First-principles data

crystal; space group; system; method; remark; result
Hg4CdS2Se3; Imm2; -; r²SCAN; -; min. optical phonon freq. at Γ (imag. as negative) 14.57 cm⁻¹
Zr3As4; I-43d; -; GGA-PBEsol; -; min. optical phonon freq. at Γ (imag. as negative) 102.7 cm⁻¹
SrAuSn2Si; I4mm; -; GGA-PBEsol; -; min. optical phonon freq. at Γ (imag. as negative) 64.93 cm⁻¹
ordered In0.2Ga0.8As; Imm2; -; PET-OMat-S (machine-learned potential); -; "min. optical phonon freq. at Γ (imag. as negative) 48.07 cm⁻¹; average lattice thermal conductivity at 300 K 15.54 W/m-K; Tr(κ_L)/3 at 300 K with zero isotopic mass variance 15.66 W/m-K"
ScInN2; P4/nmm; -; r2SCAN+D3(BJ); -; min. optical phonon freq. at Γ (imag. as negative) 120.0 cm⁻¹
AuAg2Pd6Mg3; C2/m; +0.8% biaxial strain parallel to (001); GGA-PBEsol; -; min. optical phonon freq. at Γ (imag. as negative) 56.92 cm⁻¹
BaCF; C2/m; +1.2% biaxial strain parallel to (001); r²SCAN; -; "min. optical phonon freq. at Γ (imag. as negative) 56.08 cm⁻¹; one-third of the trace of the high-frequency dielectric tensor 2.771; mean long-wavelength refractive index 1.665"
CaSrNBr; R-3m; -; r²SCAN; -; "min. optical phonon freq. at Γ (imag. as negative) 52.28 cm⁻¹; one-third of the trace of the high-frequency dielectric tensor 4.574; mean long-wavelength refractive index 2.139; linear birefringence (e-ray index minus o-ray index) -0.045"
Ag2Al; Cmmm; -; GGA-PBEsol; -; min. optical phonon freq. at Γ (imag. as negative) 71.73 cm⁻¹
H4SnP2F2; C2/m; -; r2SCAN+D3(BJ); -; min. optical phonon freq. at Γ (imag. as negative) 64.79 cm⁻¹
Al2Ga2P2BiSb; Pmm2; -; HISS; -; min. optical phonon freq. at Γ (imag. as negative) 58.11 cm⁻¹
Al2Ga2TeS3Se2; P1; -; GGA-PBEsol; -; min. optical phonon freq. at Γ (imag. as negative) 56.11 cm⁻¹
ordered Cd0.8Mg0.2Te; Imm2; -; GGA-PBEsol; -; min. optical phonon freq. at Γ (imag. as negative) 28.39 cm⁻¹
PbMnLa; P4/nmm; -; GGA-PBEsol; not the ground state; min. optical phonon freq. at Γ (imag. as negative) 32.03 cm⁻¹
ScZnCuSe3; Cm; -; GGA-PBEsol; -; min. optical phonon freq. at Γ (imag. as negative) 39.01 cm⁻¹
Cd3BeSe2Te2; Pmm2; in the BeMg3Se2Te2 lattice; GGA-PBEsol; -; min. optical phonon freq. at Γ (imag. as negative) 22.76 cm⁻¹
Ga2Bi2STe5; R3m; -; rVV10; -; min. optical phonon freq. at Γ (imag. as negative) -43.41 cm⁻¹
AlMoB4; P6/mmm; [1-100] axis strained by -2.4%, remaining dimensions unchanged; r²SCAN; -; min. optical phonon freq. at Γ (imag. as negative) 143.9 cm⁻¹
Ti2LaKO6; Imm2; -; GGA-PBEsol; -; "min. optical phonon freq. at Γ (imag. as negative) -81.45 cm⁻¹; one-third of the trace of the high-frequency dielectric tensor 6.647; mean long-wavelength refractive index 2.578"
HfNa2As2; P-3m1; -; GGA-PBEsol; -; min. optical phonon freq. at Γ (imag. as negative) 98.83 cm⁻¹
NiFe3B2; Fmm2; -; SevenNet-l3i5 (machine-learned potential); -; min. optical phonon freq. at Γ (imag. as negative) -172.8 cm⁻¹
WCuAl2; P4/mmm; -; EAM (force field); doubtful: it relaxed to a cell whose proportions differ from the given one's by over 8%; min. optical phonon freq. at Γ (imag. as negative) 110.1 cm⁻¹
LaCr2Si2C; P4/mmm; -0.5% uniaxial strain along [001]; r²SCAN; -; min. optical phonon freq. at Γ (imag. as negative) 161.7 cm⁻¹
NiMnTaTi; F-43m; in the TiTaMnIr lattice; r²SCAN; -; min. optical phonon freq. at Γ (imag. as negative) 170.8 cm⁻¹